We ran DFT (r2SCAN) on SrBa2TeO6 (Fm-3m, no. 225) and found that its theoretical least direct gap is 4.30 eV and its theoretical band gap with spin-orbit coupling is 4.30 eV.
We ran r2SCAN+U on NpLiCsBr6 (P-31c, no. 163) and found that its formation energy is -1.78 eV/atom.
When ZrTiSbAs (P-6m2) is calculated with DFT (r2SCAN), the states at the Fermi level per eV per atom of its element (Zr 4d) is 0.47, the states at the Fermi level per eV per atom of its element (Ti 3d) is 0.84, the states at the Fermi level per eV per atom of its element (Sb 5s) is 0.005, the states at the Fermi level per eV per atom of its element (Sb 5p) is 0.042, the states at the Fermi level per eV per atom of its element (As 4s) is 0.001 and the states at the Fermi level per eV per atom of its element (As 4p) is 0.025.
We ran DFT (r2SCAN) on Al2Au4Zr3 (C2/m, no. 12) (remark: metallic, and in good metals electrons carry most of the heat) and found that its bulk over shear modulus is 2.34, its longitudinal sound speed is 4.36 km/s, its transverse sound speed is 2.28 km/s, its mean sound speed is 2.55 km/s, its Debye temperature is 288 K and its minimum lattice thermal conductivity is 0.72 W/(m K).
When C3H7CoNO7 (P2_12_12_1, no. 19) is calculated with hybrid DFT (HSE06), the theoretical band gap is 4.80 eV.
When GaPt5Sc2 (Pbam, no. 55) is calculated with DFT (r2SCAN), the interband ε2 (3 eV) is 17 and the interband ε2 (5 eV) is 9.6.
We ran hybrid DFT (HSE06) on K2CoN2O4Cl2 (P-1, no. 2) and found that its theoretical band gap is 3.48 eV.
We ran DFT (r2SCAN) on Al4TaSc (F-43m, no. 216) and found that its reflectance (450 nm) is 57 %, its reflectance (550 nm) is 60 %, its reflectance (633 nm) is 58 % and its reflectance (650 nm) is 59 %.
When In11Rb8 (R-3c, no. 167) is calculated with DFT (r2SCAN), the nearest neighbours (In–In) is 2.98 Å and the nearest neighbours (Rb–In) is 3.76 Å.
We ran r2SCAN+U on MoYRa2O6 (Immm, no. 71) and found that its largest spin moment within a sphere is 0.54 μB.
When C14H10ClNO2 (P-1) is calculated with r2SCAN+rVV10, the volume is 10.1 Å³/atom.
We ran r2SCAN+rVV10 on SnKRbSeS2 (P-1, no. 2) and found that its mean Bader charge (Rb) is 0.83 e, its mean Bader charge (K) is 0.83 e, its mean Bader charge (Sn) is 1.47 e, its mean Bader charge (Se) is -1.00 e and its mean Bader charge (S) is -1.06 e.
We ran DFT (r2SCAN) on Sn2Pd6S (P-62m, no. 189) and found that its mean Bader basin volume (Pd) is 16.6 Å³, its mean Bader basin volume (Sn) is 15.9 Å³ and its mean Bader basin volume (S) is 14.7 Å³.
We ran r2SCAN shifted to the HSE06 gap on AcAlPuO6 (P312) and found that its refractive index at 589 nm (across c) is 2.20 and its refractive index at 589 nm (along c) is 1.98.
We ran DFT (r2SCAN) on Al5Ag4 (C2/m, no. 12) and found that its resistivity times mean free path along worst axis is 12.5 ×10⁻¹⁶ Ω m².
We ran r2SCAN+rVV10 on Y2TeS2 (P-3m1, no. 164) and found that its mean electron effective mass is 0.65 m_e.
When Rh2NiTe4 (Fd-3m, no. 227) is calculated with DFT (r2SCAN), the interband ε2 (3 eV) is 13 and the interband ε2 (5 eV) is 9.5.
We ran DFT (r2SCAN) on SnPd2La2 (Immm, no. 71) and found that its elastic constant (C44) is 15.8 GPa, its elastic constant (C55) is 29.5 GPa and its elastic constant (C66) is 36.7 GPa.
We ran DFT (r2SCAN) on Cu3Pt (I4/mmm, no. 139) and found that its interband ε2 (0.5 eV) is 78, its interband ε2 (0.75 eV) is 54, its interband ε2 (1 eV) is 40, its interband ε2 (1.25 eV) is 37, its interband ε2 (1.5 eV) is 26 and its interband ε2 (2 eV) is 18.
When NiMg2O3 (Immm, no. 71) is calculated with hybrid DFT (HSE06), the sizes of the largest moments within atomic spheres (Ni) is 1.69 μB.
When HoNaGeO4 (Pnma, no. 62) is calculated with hybrid DFT (HSE06) (remark: 4f levels left out), the theoretical band gap is 5.51 eV.
We ran r2SCAN + SOC on W2LuCsO8 (P2/c, no. 13) and found that its valence spin splitting is 0.00 meV, its valence spin splitting coefficient α is 0.00 eV Å, its conduction spin splitting is 0.00 meV and its conduction spin splitting coefficient α is 0.00 eV Å.
We ran r2SCAN shifted to the HSE06 gap on IrTl2NaF6 (Fm-3m, no. 225) and found that its onset of direct absorption at 10 per μm is 6.13 eV, its direct absorption at 589 nm is 0.00 per μm and its efficiency of an ideal solar cell 0.5 μm thick by direct absorption is 0.0 %.
When BaHAsO4·H2O (Pbca) is calculated with r2SCAN + SOC, the valence spin splitting is 0.00 meV, the valence spin splitting coefficient α is 0.00 eV Å, the conduction spin splitting is 0.00 meV and the conduction spin splitting coefficient α is 0.00 eV Å.